r2SCAN ΔSCF on HSE06 geometries gives an O atom (bonded to 3 Hf at 2.06 to 2.40 Å; 1.9 Å from the defect's centre; 1.6 Å into the amorphous HfO2 from the interface) at an O vacancy (charge +2; at the interface) in a stack of a-HfO$_{2}$ on a-In$_{2}$O$_{3}$ (remark: atoms' shifts narrowly missed their lab check; one small model of the interface; includes a wider rearrangement of the stack; includes this model's interface dipole) a core-level O 1s binding-energy shift (relative to the mean line inside the amorphous In2O3 without the defect) of 0.65 eV.
r2SCAN+rVV10 predicts that tetragonal-phase HfO$_{2}$ (P42/nmc) with substitutional carbon on 1.56% of the anion sublattice and 1.56% of oxygen sites left empty as compensating vacancies (stress-free, Hf32CO62 cell) (remark: not checked against measurements; the tetragonal cell is distorted, and is tetragonal only on average; the atoms moved further after the cell was relaxed, which leaves some stress) has a shortest edge of the pseudocubic cell of 5.063 Å, a middle edge of the pseudocubic cell of 5.065 Å and a longest edge of the pseudocubic cell of 5.156 Å.
HSE06 ΔSCF on r2SCAN+rVV10 geometries gives an O atom (in C5CrO5; bonded to C; 5.1 Å above the adsorbate-free surface's top heavy atom) of the adsorbed product of the step Cr(CO)6 → Cr(CO)5* + CO on β-Si$_{3}$N$_{4}$(0001) surface with 6.0 NH$_{2}$ and 6.0 NH groups per nm² (coverage 0.67 per nm²) (remark: its lab check passed, but had no case like this; the product may have lower forms) a core-level O 1s binding energy (from the vacuum level of the adsorbate-free surface, calibrated to one measured line) of 536.81 eV.
HSE06 + one-dimensional multiphonon theory predicts that a Lu$_{\mathrm{Hf}}$-In$_{\mathrm{Hf}}$ pair in monoclinic hafnium oxide in P2$_{1}$/c, no. 14 (net spin 1 μB at charge -1 and 0 μB at charge -2, in a metastable form at charge -1) (remark: one charge is never the lowest (negative U); the pair isn't bound at some charges; the host also self-traps holes; from an extrapolated curve; near or past the s-wave limit, so it only shows fast capture; such values missed their lab check badly, and real capture can be far faster) has a direct multiphonon capture cross-section at 300 K (hole capture at charge -2) of 3e-12 cm², a direct multiphonon capture cross-section at 150 K (hole capture at charge -2) of 6.1e-12 cm², a direct multiphonon capture cross-section at 450 K (hole capture at charge -2) of 2e-12 cm², a direct multiphonon capture coefficient at 300 K (hole capture at charge -2) of 2e-05 cm³/s and an activation energy of the capture cross-section near 300 K (hole capture at charge -2) of -0.03 eV.
B2GP-PLYP-D3(BJ)//ωB97X-D3(BJ) predicts that the gas-phase dissociative ionization e⁻ + MgCp2(NH3) → MgCp2 + NH3⁺ + 2 e⁻ (remark: not checked against measurements) has a thermochemical threshold energy at 0 K of 10.40 eV.
ωB97M-V/SMD//B3LYP-D4 predicts that the second transition state (TS2) of Si–Si bond oxidation by the HO$_{2}$⁻ anion in water, Si(SiH$_{3}$)(OH)$_{2}$–SiH$_{3}$ cluster model of Si (2 further explicit waters, etchant at 1 mol/L, multistep oxidation; at this point: Si-O forms, Si-Si breaks, O-O breaks and H transfer) has a Si-Si Wiberg bond order (bond to the leaving group) of 0.64, an intrinsic atomic orbital charge on the central Si of 1.27 e and an intrinsic atomic orbital charge on the leaving Si of 0.20 e.
r2SCAN+rVV10 gives the reaction In-O + HCl → In-Cl + H-O of one molecule with one In-O bond in amorphous phase of InGaZnO$_{4}$ (lowest found in a search over such bonds) (remark: this method missed its lab check on reaction energies; a learned potential made the glass; the search is unsure in glasses with a metal; includes a lasting rearrangement of the glass) a reaction energy (from the free gas and the empty glass, negative if favourable) of -0.63 eV.
DD-PBE0 on HSE06 geometries predicts that an Y$_{\mathrm{Zr}}$-Ga$_{\mathrm{Hf}}$ pair in ordered Hf$_{0.5}$Zr$_{0.5}$O$_{2}$ in Pc, no. 7 (polar orthorhombic phase, Hf and Zr in alternate (001) planes, charge -1, spin 1/2, about C1 symmetry, nucleus: O with 1 Ga at 2.00 Å, 1 Hf at 2.29 Å and 1 Y at 2.42 Å, with the most spin) (remark: this charge is never the stable one) has an isotropic ¹⁷O hyperfine coupling a of -45.9 MHz, an axial ¹⁷O hyperfine coupling b (A∥ = a + 2b) of -119 MHz, a quadrupole coupling eQVzz/h of ¹⁷O of -12.6 MHz and a net spin on the atom (in its Voronoi cell) of 0.782 electrons.